Relaxed structures from a DFT study of these cases:
- a 2-atom Zn cluster on bare NiAl(110)
- a single Zn adatom on bare NiAl(110)
- a 3-atom Zn cluster on bare NiAl(110)
- a 4-atom Zn cluster on bare NiAl(110)
- a 5-atom Zn cluster on bare NiAl(110)
- a 6-atom Zn cluster on bare NiAl(110)

They can include metastable forms and reference structures, such as a clean host or a free molecule. Learned potentials proposed many of the starting structures, and made any amorphous part.

A slab (Al32Ni32Zn3), relaxed in RPBE with the first 32 atoms held:
67
Lattice="11.4299 0 0 -5.7149 8.0822 0 0 0 24.6" pbc="T T F"
Al 1.429 0 2
Al 4.286 0 2
Al 7.144 0 2
Al 10.001 0 2
Ni 0 2.021 2
Ni 2.858 2.021 2
Ni 5.715 2.021 2
Ni 8.572 2.021 2
Al -1.429 4.041 2
Al 1.429 4.041 2
Al 4.286 4.041 2
Al 7.144 4.041 2
Ni -2.858 6.062 2
Ni 0 6.062 2
Ni 2.858 6.062 2
Ni 5.715 6.062 2
Ni 0 0 4.021
Ni 2.858 0 4.021
Ni 5.715 0 4.021
Ni 8.572 0 4.021
Al -1.429 2.021 4.021
Al 1.429 2.021 4.021
Al 4.286 2.021 4.021
Al 7.144 2.021 4.021
Ni -2.858 4.041 4.021
Ni 0 4.041 4.021
Ni 2.858 4.041 4.021
Ni 5.715 4.041 4.021
Al -4.286 6.062 4.021
Al -1.429 6.062 4.021
Al 1.429 6.062 4.021
Al 4.286 6.062 4.021
Al 1.429 0.006 6.119
Ni -0.006 2.021 6.079
Ni 2.864 2.021 6.08
Ni 5.71 2.021 6.076
Ni 8.577 2.021 6.076
Al -1.432 4.043 6.121
Al 1.429 4.036 6.119
Al 4.289 4.043 6.121
Al 7.144 4.046 6.123
Ni -2.857 6.062 6.083
Ni -0.001 6.061 6.083
Ni 2.859 6.062 6.083
Ni 5.714 6.062 6.083
Al -1.425 8.081 6.121
Al 1.428 8.078 6.123
Al 4.283 8.081 6.12
Ni -0.013 0.017 8.099
Ni 2.87 0.017 8.099
Ni -0.012 4.025 8.099
Ni 2.87 4.025 8.099
Al 7.144 2.021 8.163
Ni -2.849 4.054 8.15
Ni 5.706 4.054 8.15
Al 1.428 6.005 8.244
Al -4.286 6.119 8.244
Ni -0.008 8.07 8.151
Ni 2.866 8.07 8.15
Al 1.429 2.021 8.287
Al 4.296 2.021 8.296
Al 9.991 2.021 8.296
Al -1.429 6.062 8.29
Al 4.286 6.062 8.29
Zn 7.141 4.079 10.189
Zn 1.432 8.045 10.189
Zn 7.144 2.021 11.642

A slab (Al32Ni32Zn4), relaxed in r2SCAN+rVV10 with the first 32 atoms held:
68
Lattice="11.4299 0 0 -5.7149 8.0822 0 0 0 24.6" pbc="T T F"
Al 1.429 0 2
Al 4.286 0 2
Al 7.144 0 2
Al 10.001 0 2
Ni 0 2.021 2
Ni 2.858 2.021 2
Ni 5.715 2.021 2
Ni 8.572 2.021 2
Al -1.429 4.041 2
Al 1.429 4.041 2
Al 4.286 4.041 2
Al 7.144 4.041 2
Ni -2.858 6.062 2
Ni 0 6.062 2
Ni 2.858 6.062 2
Ni 5.715 6.062 2
Ni 0 0 4.021
Ni 2.858 0 4.021
Ni 5.715 0 4.021
Ni 8.572 0 4.021
Al -1.429 2.021 4.021
Al 1.429 2.021 4.021
Al 4.286 2.021 4.021
Al 7.144 2.021 4.021
Ni -2.858 4.041 4.021
Ni 0 4.041 4.021
Ni 2.858 4.041 4.021
Ni 5.715 4.041 4.021
Al -4.286 6.062 4.021
Al -1.429 6.062 4.021
Al 1.429 6.062 4.021
Al 4.286 6.062 4.021
Al 1.442 0.015 6.005
Al 9.989 0.021 6.044
Ni 2.854 2.025 6.04
Ni 5.719 2.033 6.045
Ni 8.573 2.038 6.047
Al -1.42 4.048 6.037
Al 1.423 4.048 6.033
Al 7.138 4.04 6.047
Ni -2.809 6.068 6.016
Ni 0.007 6.079 6.03
Ni 2.835 6.076 6.023
Ni 5.672 6.071 5.97
Al 4.289 0.021 6.059
Al 7.149 0.02 6.057
Ni 0 2.023 6.052
Al 4.291 4.033 6.052
Ni 2.821 4.047 7.95
Al 7.118 6.069 7.863
Ni 2.827 0.025 8.021
Ni 5.723 0.029 7.972
Ni 8.588 0.026 8.039
Ni 0.042 0.078 7.962
Ni -2.827 4.061 8.003
Ni 0.014 4.077 7.96
Al 4.244 6.029 8.017
Al 4.286 2.033 8.147
Ni 5.715 4.067 8.063
Al -1.409 6.105 8.147
Al 7.153 2.034 8.158
Al -1.435 2.075 8.152
Al 1.435 2.081 8.17
Al 1.427 6.091 8.161
Zn 4.408 7.84 9.92
Zn -4.316 7.68 9.973
Zn -3.221 5.207 10.061
Zn 5.681 5.527 10.142

A slab (Al32Ni32Zn4), relaxed in r2SCAN+rVV10 with the first 32 atoms held:
68
Lattice="11.4299 0 0 -5.7149 8.0822 0 0 0 24.6" pbc="T T F"
Al 1.429 0 2
Al 4.286 0 2
Al 7.144 0 2
Al 10.001 0 2
Ni 0 2.021 2
Ni 2.858 2.021 2
Ni 5.715 2.021 2
Ni 8.572 2.021 2
Al -1.429 4.041 2
Al 1.429 4.041 2
Al 4.286 4.041 2
Al 7.144 4.041 2
Ni -2.858 6.062 2
Ni 0 6.062 2
Ni 2.858 6.062 2
Ni 5.715 6.062 2
Ni 0 0 4.021
Ni 2.858 0 4.021
Ni 5.715 0 4.021
Ni 8.572 0 4.021
Al -1.429 2.021 4.021
Al 1.429 2.021 4.021
Al 4.286 2.021 4.021
Al 7.144 2.021 4.021
Ni -2.858 4.041 4.021
Ni 0 4.041 4.021
Ni 2.858 4.041 4.021
Ni 5.715 4.041 4.021
Al -4.286 6.062 4.021
Al -1.429 6.062 4.021
Al 1.429 6.062 4.021
Al 4.286 6.062 4.021
Al 1.447 0.012 6.023
Al 4.29 0.011 6.045
Al 9.976 0.004 6.01
Ni -0.006 2.017 6.031
Ni 2.861 2.035 6.033
Ni 5.72 2.022 6.041
Ni 8.569 2.022 6.037
Al -1.43 4.048 6.027
Al 1.41 4.043 6.009
Ni -2.843 6.076 6.022
Ni 0 6.074 6.02
Ni 2.833 6.055 6.019
Ni 5.731 6.073 6.019
Al 7.152 0.006 6.052
Al 4.309 4.039 6.056
Al 7.135 4.041 6.051
Ni -0.019 0.066 7.913
Ni -2.821 4.041 7.941
Ni 2.789 4.035 7.935
Ni -0.004 4.07 7.939
Ni 2.851 0.011 8.004
Ni 5.725 0.008 7.955
Ni 8.598 0.022 8.028
Al -4.23 6.029 8.041
Al 4.257 6.063 7.97
Al 4.279 1.993 8.131
Al 7.153 2.021 8.147
Al -1.433 2.082 8.14
Al 1.434 2.064 8.143
Ni 5.752 4.073 8.101
Al -1.415 6.077 8.143
Al 1.429 6.083 8.15
Zn 4.062 4.113 9.885
Zn -4.342 7.91 9.906
Zn 4.381 7.865 9.938
Zn 5.844 5.758 10.286

A slab (Al32Ni32Zn4), relaxed in r2SCAN+rVV10 with the first 32 atoms held:
68
Lattice="11.4299 0 0 -5.7149 8.0822 0 0 0 24.6" pbc="T T F"
Al 1.429 0 2
Al 4.286 0 2
Al 7.144 0 2
Al 10.001 0 2
Ni 0 2.021 2
Ni 2.858 2.021 2
Ni 5.715 2.021 2
Ni 8.572 2.021 2
Al -1.429 4.041 2
Al 1.429 4.041 2
Al 4.286 4.041 2
Al 7.144 4.041 2
Ni -2.858 6.062 2
Ni 0 6.062 2
Ni 2.858 6.062 2
Ni 5.715 6.062 2
Ni 0 0 4.021
Ni 2.858 0 4.021
Ni 5.715 0 4.021
Ni 8.572 0 4.021
Al -1.429 2.021 4.021
Al 1.429 2.021 4.021
Al 4.286 2.021 4.021
Al 7.144 2.021 4.021
Ni -2.858 4.041 4.021
Ni 0 4.041 4.021
Ni 2.858 4.041 4.021
Ni 5.715 4.041 4.021
Al -4.286 6.062 4.021
Al -1.429 6.062 4.021
Al 1.429 6.062 4.021
Al 4.286 6.062 4.021
Al 1.423 0.015 6.019
Al 4.297 0.015 6.042
Al 7.132 0.006 6.04
Al 10.006 0.005 6.021
Ni 2.826 2.047 6.016
Ni 5.709 2.045 6.026
Ni 8.602 2.034 5.999
Ni 0.006 2.051 6.027
Al 4.265 4.061 6.036
Al 7.162 4.058 5.994
Ni -2.85 6.076 6.044
Ni 0.003 6.069 6.049
Ni 5.714 6.062 6.027
Al -1.422 4.063 6.064
Al 1.423 4.064 6.089
Ni 2.847 6.067 6.05
Ni 0.013 0.04 7.937
Ni 2.812 0.035 7.934
Ni 8.594 0.005 7.93
Ni 5.77 4.131 7.919
Al 4.228 2.009 8.012
Al 7.203 2.007 7.98
Ni 8.499 4.1 8.016
Ni 5.728 0.071 8.06
Al 10.016 1.991 8.088
Ni -0.041 4.085 8.069
Ni 2.901 4.076 8.061
Al 4.295 6.132 8.148
Al -4.296 6.157 8.143
Al -1.419 6.164 8.111
Al 1.411 2.066 8.164
Al 1.427 6.088 8.164
Zn 4.508 3.824 9.931
Zn -1.613 4.044 9.927
Zn 7.131 3.771 10.028
Zn 5.776 1.502 10.098

A slab (Al32Ni32Zn4), relaxed in r2SCAN+rVV10 with the first 32 atoms held:
68
Lattice="11.4299 0 0 -5.7149 8.0822 0 0 0 24.6" pbc="T T F"
Al 1.429 0 2
Al 4.286 0 2
Al 7.144 0 2
Al 10.001 0 2
Ni 0 2.021 2
Ni 2.858 2.021 2
Ni 5.715 2.021 2
Ni 8.572 2.021 2
Al -1.429 4.041 2
Al 1.429 4.041 2
Al 4.286 4.041 2
Al 7.144 4.041 2
Ni -2.858 6.062 2
Ni 0 6.062 2
Ni 2.858 6.062 2
Ni 5.715 6.062 2
Ni 0 0 4.021
Ni 2.858 0 4.021
Ni 5.715 0 4.021
Ni 8.572 0 4.021
Al -1.429 2.021 4.021
Al 1.429 2.021 4.021
Al 4.286 2.021 4.021
Al 7.144 2.021 4.021
Ni -2.858 4.041 4.021
Ni 0 4.041 4.021
Ni 2.858 4.041 4.021
Ni 5.715 4.041 4.021
Al -4.286 6.062 4.021
Al -1.429 6.062 4.021
Al 1.429 6.062 4.021
Al 4.286 6.062 4.021
Al 1.441 0 6.037
Al 4.277 0 6.043
Al 9.988 0 6.035
Ni -0.001 2.007 6.026
Ni 2.862 2.008 6.026
Ni 5.711 2.002 6.03
Ni 8.573 2.006 6.026
Al -1.429 4.044 6.019
Al 1.429 4.044 6.019
Al 4.286 4.037 6.019
Al 7.144 4.037 6.02
Ni -2.853 6.074 6.026
Ni -0.004 6.08 6.03
Ni 2.858 6.075 6.025
Ni 5.714 6.074 6.025
Al 7.152 0 6.067
Ni -2.845 4.046 7.929
Ni 2.869 4.035 7.929
Ni 5.703 4.028 7.925
Ni -0.011 4.053 7.925
Ni 5.687 -0.001 7.993
Ni -2.862 8.081 8.021
Ni 5.705 8.081 7.969
Al 4.282 2.026 8.15
Al -1.435 2.076 8.105
Al 1.436 2.088 8.084
Al 7.146 2.065 8.103
Al 1.432 6.016 8.101
Al 4.281 6.005 8.105
Al 7.15 5.993 8.085
Al -1.433 6.054 8.149
Ni 2.899 8.081 8.06
Zn 1.385 0.001 9.897
Zn 1.247 8.081 9.942
Zn 4.524 8.081 10.019
Zn 2.847 8.055 11.767

A slab (Al32Ni32Zn4), relaxed in RPBE with the first 32 atoms held:
68
Lattice="11.4299 0 0 -5.7149 8.0822 0 0 0 24.6" pbc="T T F"
Al 1.429 0 2
Al 4.286 0 2
Al 7.144 0 2
Al 10.001 0 2
Ni 0 2.021 2
Ni 2.858 2.021 2
Ni 5.715 2.021 2
Ni 8.572 2.021 2
Al -1.429 4.041 2
Al 1.429 4.041 2
Al 4.286 4.041 2
Al 7.144 4.041 2
Ni -2.858 6.062 2
Ni 0 6.062 2
Ni 2.858 6.062 2
Ni 5.715 6.062 2
Ni 0 0 4.021
Ni 2.858 0 4.021
Ni 5.715 0 4.021
Ni 8.572 0 4.021
Al -1.429 2.021 4.021
Al 1.429 2.021 4.021
Al 4.286 2.021 4.021
Al 7.144 2.021 4.021
Ni -2.858 4.041 4.021
Ni 0 4.041 4.021
Ni 2.858 4.041 4.021
Ni 5.715 4.041 4.021
Al -4.286 6.062 4.021
Al -1.429 6.062 4.021
Al 1.429 6.062 4.021
Al 4.286 6.062 4.021
Al 1.44 0.015 6.108
Al 4.287 0.006 6.127
Al 7.155 0.002 6.138
Al 9.983 0.005 6.097
Ni -0.007 2.021 6.095
Ni 2.862 2.034 6.102
Ni 5.723 2.013 6.096
Ni 8.566 2.024 6.101
Al 1.417 4.045 6.092
Al 4.311 4.037 6.139
Al 7.131 4.038 6.138
Al -1.435 4.05 6.109
Ni -2.856 6.073 6.092
Ni 0 6.072 6.085
Ni 2.846 6.055 6.086
Ni 5.729 6.072 6.068
Ni 5.725 0.003 8.11
Ni -0.013 0.064 8.085
Ni -2.833 4.046 8.1
Ni 2.806 4.039 8.095
Ni -0.001 4.077 8.091
Al 4.282 6.059 8.112
Ni 2.845 0.009 8.162
Ni 8.601 0.019 8.196
Al -4.262 6.036 8.186
Al 4.283 1.994 8.265
Al 7.152 2.019 8.297
Al -1.431 2.085 8.28
Al 1.431 2.066 8.291
Ni 5.738 4.052 8.278
Al -1.423 6.077 8.295
Al 1.437 6.084 8.305
Zn 4.003 4.096 10.172
Zn -4.294 7.906 10.184
Zn 4.357 7.862 10.209
Zn 5.907 5.68 10.634

A slab (Al32Ni32Zn4), relaxed in RPBE with the first 32 atoms held:
68
Lattice="11.4299 0 0 -5.7149 8.0822 0 0 0 24.6" pbc="T T F"
Al 1.429 0 2
Al 4.286 0 2
Al 7.144 0 2
Al 10.001 0 2
Ni 0 2.021 2
Ni 2.858 2.021 2
Ni 5.715 2.021 2
Ni 8.572 2.021 2
Al -1.429 4.041 2
Al 1.429 4.041 2
Al 4.286 4.041 2
Al 7.144 4.041 2
Ni -2.858 6.062 2
Ni 0 6.062 2
Ni 2.858 6.062 2
Ni 5.715 6.062 2
Ni 0 0 4.021
Ni 2.858 0 4.021
Ni 5.715 0 4.021
Ni 8.572 0 4.021
Al -1.429 2.021 4.021
Al 1.429 2.021 4.021
Al 4.286 2.021 4.021
Al 7.144 2.021 4.021
Ni -2.858 4.041 4.021
Ni 0 4.041 4.021
Ni 2.858 4.041 4.021
Ni 5.715 4.041 4.021
Al -4.286 6.062 4.021
Al -1.429 6.062 4.021
Al 1.429 6.062 4.021
Al 4.286 6.062 4.021
Al 1.433 0 6.125
Al 4.279 0 6.126
Al 9.992 0 6.133
Ni -0.003 2.012 6.088
Ni 2.859 2.009 6.091
Ni 5.713 2.003 6.097
Ni 8.575 2.008 6.093
Al -1.429 4.047 6.094
Al 1.429 4.045 6.094
Al 4.286 4.036 6.095
Al 7.144 4.037 6.094
Ni -2.856 6.073 6.091
Ni -0.002 6.08 6.098
Ni 2.86 6.074 6.093
Ni 5.712 6.071 6.089
Al 7.156 0 6.154
Ni -2.847 4.046 8.075
Ni 2.868 4.037 8.075
Ni 5.705 4.026 8.071
Ni -0.01 4.056 8.071
Ni 2.851 0 8.182
Ni 5.688 0 8.154
Ni 11.426 0 8.163
Al 1.433 2.081 8.226
Al 7.148 2.058 8.247
Al 1.433 6.024 8.248
Al 7.148 6.002 8.226
Ni 8.607 0.001 8.254
Al 4.279 2.029 8.303
Al -1.43 2.072 8.25
Al 4.285 6.011 8.251
Al -1.436 6.054 8.304
Zn 1.442 0 10.19
Zn 6.884 0 10.225
Zn 4.523 8.08 10.308
Zn 2.793 8.072 12.15

A slab (Al32Ni32Zn5), relaxed in r2SCAN+rVV10 with the first 32 atoms held:
69
Lattice="11.4299 0 0 -5.7149 8.0822 0 0 0 24.6" pbc="T T F"
Al 1.429 0 2
Al 4.286 0 2
Al 7.144 0 2
Al 10.001 0 2
Ni 0 2.021 2
Ni 2.858 2.021 2
Ni 5.715 2.021 2
Ni 8.572 2.021 2
Al -1.429 4.041 2
Al 1.429 4.041 2
Al 4.286 4.041 2
Al 7.144 4.041 2
Ni -2.858 6.062 2
Ni 0 6.062 2
Ni 2.858 6.062 2
Ni 5.715 6.062 2
Ni 0 0 4.021
Ni 2.858 0 4.021
Ni 5.715 0 4.021
Ni 8.572 0 4.021
Al -1.429 2.021 4.021
Al 1.429 2.021 4.021
Al 4.286 2.021 4.021
Al 7.144 2.021 4.021
Ni -2.858 4.041 4.021
Ni 0 4.041 4.021
Ni 2.858 4.041 4.021
Ni 5.715 4.041 4.021
Al -4.286 6.062 4.021
Al -1.429 6.062 4.021
Al 1.429 6.062 4.021
Al 4.286 6.062 4.021
Ni -0.002 2.008 6.028
Ni 2.824 2.004 6.026
Ni 5.729 2.009 6.041
Ni 8.595 2.021 6.031
Al -1.411 4.039 6.013
Al 1.413 4.036 6.009
Al 4.281 4.034 6.031
Al 7.146 4.037 6.046
Ni 2.854 6.045 6.04
Ni 0.002 6.065 6.038
Al -4.301 8.064 6.028
Al -1.425 8.07 6.044
Al 1.436 8.069 6.039
Al 4.291 8.067 6.032
Ni 5.714 6.036 6.05
Ni -2.854 6.056 6.053
Ni -2.79 4.04 7.95
Ni 0.01 4.024 7.939
Ni 2.786 4.04 7.947
Ni 2.884 8.061 7.94
Al 4.247 2.033 8.005
Ni 5.699 4.021 7.989
Ni -2.898 8.056 7.963
Ni 0.029 8.069 8.026
Ni 5.711 8.071 7.955
Al 7.197 1.982 8.067
Al -1.42 6.025 8.149
Al 1.432 6.052 8.15
Al 4.284 6.07 8.149
Al -1.413 2.003 8.16
Al 1.421 2.001 8.166
Al 7.145 6.059 8.164
Zn 4.158 0.118 9.89
Zn 7.471 3.878 9.948
Zn 3.862 3.876 9.982
Zn 5.813 1.875 10.31
Zn 5.663 4.07 11.56

A slab (Al32Ni32Zn5), relaxed in r2SCAN+rVV10 with the first 32 atoms held:
69
Lattice="11.4299 0 0 -5.7149 8.0822 0 0 0 24.6" pbc="T T F"
Al 1.429 0 2
Al 4.286 0 2
Al 7.144 0 2
Al 10.001 0 2
Ni 0 2.021 2
Ni 2.858 2.021 2
Ni 5.715 2.021 2
Ni 8.572 2.021 2
Al -1.429 4.041 2
Al 1.429 4.041 2
Al 4.286 4.041 2
Al 7.144 4.041 2
Ni -2.858 6.062 2
Ni 0 6.062 2
Ni 2.858 6.062 2
Ni 5.715 6.062 2
Ni 0 0 4.021
Ni 2.858 0 4.021
Ni 5.715 0 4.021
Ni 8.572 0 4.021
Al -1.429 2.021 4.021
Al 1.429 2.021 4.021
Al 4.286 2.021 4.021
Al 7.144 2.021 4.021
Ni -2.858 4.041 4.021
Ni 0 4.041 4.021
Ni 2.858 4.041 4.021
Ni 5.715 4.041 4.021
Al -4.286 6.062 4.021
Al -1.429 6.062 4.021
Al 1.429 6.062 4.021
Al 4.286 6.062 4.021
Al 7.131 -0.001 6.026
Ni 0.019 2.021 6.033
Ni 2.871 2.02 6.026
Ni 5.704 2.022 6.029
Ni 8.555 2.021 6.041
Al -1.428 4.043 6.033
Al 1.442 4.045 6.024
Al 4.284 4.046 6.049
Al 7.13 4.043 6.027
Ni -2.86 6.057 6.029
Ni 0.001 6.059 6.028
Ni 2.856 6.067 6.03
Ni 5.717 6.065 6.028
Al -4.272 8.078 6.025
Al -1.428 8.078 6.049
Al 4.285 8.081 6.033
Ni 2.859 0.002 7.964
Ni 5.715 0.004 7.962
Al -1.421 2.021 8.03
Ni 2.853 4.04 7.967
Ni 5.711 4.036 7.961
Ni -2.88 4.073 7.963
Ni 0.027 4.072 7.961
Ni -5.69 8.049 7.961
Ni 2.831 8.054 7.964
Al 1.446 2.019 8.096
Al 7.136 2.022 8.119
Al 4.284 6.04 8.139
Al -1.428 6.083 8.139
Al 1.428 6.065 8.144
Al 7.143 6.059 8.144
Al 4.287 2.021 8.152
Zn 0.091 0.539 10.189
Zn 8.702 0.561 10.183
Zn 0.107 3.487 10.189
Zn 8.713 3.508 10.185
Zn -1.313 2.026 11.542

A slab (Al32Ni32Zn5), relaxed in r2SCAN+rVV10 with the first 32 atoms held:
69
Lattice="11.4299 0 0 -5.7149 8.0822 0 0 0 24.6" pbc="T T F"
Al 1.429 0 2
Al 4.286 0 2
Al 7.144 0 2
Al 10.001 0 2
Ni 0 2.021 2
Ni 2.858 2.021 2
Ni 5.715 2.021 2
Ni 8.572 2.021 2
Al -1.429 4.041 2
Al 1.429 4.041 2
Al 4.286 4.041 2
Al 7.144 4.041 2
Ni -2.858 6.062 2
Ni 0 6.062 2
Ni 2.858 6.062 2
Ni 5.715 6.062 2
Ni 0 0 4.021
Ni 2.858 0 4.021
Ni 5.715 0 4.021
Ni 8.572 0 4.021
Al -1.429 2.021 4.021
Al 1.429 2.021 4.021
Al 4.286 2.021 4.021
Al 7.144 2.021 4.021
Ni -2.858 4.041 4.021
Ni 0 4.041 4.021
Ni 2.858 4.041 4.021
Ni 5.715 4.041 4.021
Al -4.286 6.062 4.021
Al -1.429 6.062 4.021
Al 1.429 6.062 4.021
Al 4.286 6.062 4.021
Al 1.433 0.005 6.045
Al 9.997 0.005 6.045
Ni 0 2.021 6.031
Ni 2.85 2.021 6.042
Ni 5.715 2.021 5.98
Ni 8.58 2.021 6.042
Al -1.433 4.037 6.045
Al 1.433 4.037 6.045
Al 4.278 4.052 6.02
Al 7.152 4.052 6.02
Ni 0.001 6.049 6.039
Ni -2.857 6.062 6.031
Ni 2.858 6.062 6.032
Ni 5.714 6.075 6.039
Al -1.437 8.072 6.02
Al 1.437 8.072 6.02
Ni 5.715 4.097 7.944
Ni 0 8.027 7.944
Ni 0 0.023 7.951
Al 4.298 2.021 8.001
Al 7.132 2.021 8.002
Ni 0 4.019 7.951
Ni 2.884 4.049 8.004
Ni 8.546 4.049 8.004
Ni -2.831 8.076 8.004
Ni 2.831 8.075 8.004
Al -1.441 6.006 8.145
Al 1.441 6.006 8.145
Al -4.274 6.118 8.145
Al 4.274 6.118 8.145
Al 1.44 2.021 8.155
Al 9.99 2.021 8.155
Zn 4.334 0.203 9.937
Zn 7.095 0.2 9.937
Zn 4.334 3.841 9.937
Zn 7.096 3.84 9.937
Zn 5.716 2.021 10.961

A slab (Al32Ni32Zn5), relaxed in r2SCAN+rVV10 with the first 32 atoms held:
69
Lattice="11.4299 0 0 -5.7149 8.0822 0 0 0 24.6" pbc="T T F"
Al 1.429 0 2
Al 4.286 0 2
Al 7.144 0 2
Al 10.001 0 2
Ni 0 2.021 2
Ni 2.858 2.021 2
Ni 5.715 2.021 2
Ni 8.572 2.021 2
Al -1.429 4.041 2
Al 1.429 4.041 2
Al 4.286 4.041 2
Al 7.144 4.041 2
Ni -2.858 6.062 2
Ni 0 6.062 2
Ni 2.858 6.062 2
Ni 5.715 6.062 2
Ni 0 0 4.021
Ni 2.858 0 4.021
Ni 5.715 0 4.021
Ni 8.572 0 4.021
Al -1.429 2.021 4.021
Al 1.429 2.021 4.021
Al 4.286 2.021 4.021
Al 7.144 2.021 4.021
Ni -2.858 4.041 4.021
Ni 0 4.041 4.021
Ni 2.858 4.041 4.021
Ni 5.715 4.041 4.021
Al -4.286 6.062 4.021
Al -1.429 6.062 4.021
Al 1.429 6.062 4.021
Al 4.286 6.062 4.021
Al 1.455 0.016 6.032
Al 4.321 0.013 5.994
Al 7.107 0.014 5.994
Al 9.978 0.016 6.033
Ni 0 2.03 6.035
Ni 2.898 2.039 6.022
Ni 8.534 2.038 6.025
Ni 5.715 2.056 6.027
Al -1.427 4.044 6.042
Al 1.427 4.045 6.041
Ni -0.002 6.05 6.032
Ni -2.826 6.079 6.027
Ni 2.826 6.082 6.028
Al 4.301 4.077 6.06
Al 7.129 4.075 6.059
Ni 5.717 6.11 6.056
Ni 0.005 0.029 7.927
Ni 2.982 0.033 7.926
Ni 5.713 0.034 7.932
Ni 8.445 0.035 7.925
Ni -2.845 4.064 7.945
Ni 2.845 4.068 7.946
Ni 0.001 4.052 8.03
Ni 5.715 4.114 8.044
Al 1.484 2.035 8.055
Al 9.947 2.026 8.065
Al -4.221 6.074 8.098
Al 4.22 6.078 8.093
Al 4.307 2.072 8.155
Al 7.119 2.074 8.154
Al -1.406 6.079 8.154
Al 1.403 6.079 8.151
Zn 1.888 0.112 9.962
Zn 9.447 0.091 9.998
Zn -0.001 2.852 10.104
Zn 5.684 6.511 10.201
Zn -0.043 0.719 11.329

A slab (Al32Ni32Zn5), relaxed in r2SCAN+rVV10 with the first 32 atoms held:
69
Lattice="11.4299 0 0 -5.7149 8.0822 0 0 0 24.6" pbc="T T F"
Al 1.429 0 2
Al 4.286 0 2
Al 7.144 0 2
Al 10.001 0 2
Ni 0 2.021 2
Ni 2.858 2.021 2
Ni 5.715 2.021 2
Ni 8.572 2.021 2
Al -1.429 4.041 2
Al 1.429 4.041 2
Al 4.286 4.041 2
Al 7.144 4.041 2
Ni -2.858 6.062 2
Ni 0 6.062 2
Ni 2.858 6.062 2
Ni 5.715 6.062 2
Ni 0 0 4.021
Ni 2.858 0 4.021
Ni 5.715 0 4.021
Ni 8.572 0 4.021
Al -1.429 2.021 4.021
Al 1.429 2.021 4.021
Al 4.286 2.021 4.021
Al 7.144 2.021 4.021
Ni -2.858 4.041 4.021
Ni 0 4.041 4.021
Ni 2.858 4.041 4.021
Ni 5.715 4.041 4.021
Al -4.286 6.062 4.021
Al -1.429 6.062 4.021
Al 1.429 6.062 4.021
Al 4.286 6.062 4.021
Ni 0.051 2.01 6.02
Ni 2.857 1.988 6.026
Ni 5.663 2.011 6.018
Ni 8.574 2.046 6.04
Al -1.393 4.038 6.026
Al 1.471 4.038 5.989
Al 4.244 4.038 5.99
Al 7.107 4.038 6.026
Ni -2.859 6.024 6.047
Ni 0.051 6.062 6.02
Ni 2.858 6.089 6.028
Ni 5.665 6.064 6.021
Al 7.159 0.018 6.06
Al 9.985 0.018 6.061
Al -4.268 8.056 6.064
Al -1.447 8.056 6.064
Ni 0.146 4.032 7.92
Ni 2.858 4.033 7.932
Ni 5.57 4.035 7.922
Ni 8.573 4.037 7.91
Ni 0.004 8.077 7.946
Ni 5.712 8.077 7.947
Al 7.053 2.033 8.041
Ni 8.572 0.082 8.096
Al -1.339 2.034 8.05
Al -1.334 6.046 8.052
Al 7.049 6.045 8.058
Ni -2.857 7.982 8.096
Al 1.468 1.982 8.155
Al 4.248 1.983 8.153
Al 1.467 6.083 8.153
Al 4.247 6.085 8.155
Zn -1.014 4.027 9.931
Zn 6.742 4.009 9.928
Zn 8.565 1.754 10.106
Zn -2.855 6.055 10.125
Zn 8.579 3.88 11.477

A slab (Al32Ni32Zn5), relaxed in RPBE with the first 32 atoms held:
69
Lattice="11.4299 0 0 -5.7149 8.0822 0 0 0 24.6" pbc="T T F"
Al 1.429 0 2
Al 4.286 0 2
Al 7.144 0 2
Al 10.001 0 2
Ni 0 2.021 2
Ni 2.858 2.021 2
Ni 5.715 2.021 2
Ni 8.572 2.021 2
Al -1.429 4.041 2
Al 1.429 4.041 2
Al 4.286 4.041 2
Al 7.144 4.041 2
Ni -2.858 6.062 2
Ni 0 6.062 2
Ni 2.858 6.062 2
Ni 5.715 6.062 2
Ni 0 0 4.021
Ni 2.858 0 4.021
Ni 5.715 0 4.021
Ni 8.572 0 4.021
Al -1.429 2.021 4.021
Al 1.429 2.021 4.021
Al 4.286 2.021 4.021
Al 7.144 2.021 4.021
Ni -2.858 4.041 4.021
Ni 0 4.041 4.021
Ni 2.858 4.041 4.021
Ni 5.715 4.041 4.021
Al -4.286 6.062 4.021
Al -1.429 6.062 4.021
Al 1.429 6.062 4.021
Al 4.286 6.062 4.021
Ni 5.715 2.021 6.026
Al 1.434 0.007 6.126
Al 9.996 0.007 6.126
Ni 0 2.021 6.095
Ni 2.856 2.021 6.109
Ni 8.574 2.021 6.109
Al -1.434 4.035 6.125
Al 1.434 4.035 6.126
Al 4.285 4.055 6.108
Al 7.145 4.055 6.107
Ni 0 6.048 6.104
Ni -2.857 6.062 6.099
Ni 2.857 6.062 6.099
Ni 5.715 6.076 6.104
Al -1.43 8.069 6.108
Al 1.43 8.069 6.108
Ni 0 0.025 8.106
Al 4.309 2.021 8.117
Al 7.121 2.021 8.116
Ni 0 4.016 8.106
Ni 5.715 4.092 8.134
Ni 0 8.032 8.134
Ni 2.882 4.046 8.163
Ni 8.548 4.046 8.163
Ni -2.833 8.078 8.163
Ni 2.833 8.078 8.163
Al 1.44 2.021 8.313
Al 9.99 2.021 8.313
Al -1.436 6.009 8.288
Al 1.436 6.009 8.288
Al -4.279 6.115 8.287
Al 4.279 6.115 8.287
Zn 4.269 0.245 10.211
Zn 7.161 0.246 10.21
Zn 4.269 3.797 10.21
Zn 7.161 3.796 10.21
Zn 5.715 2.022 11.406
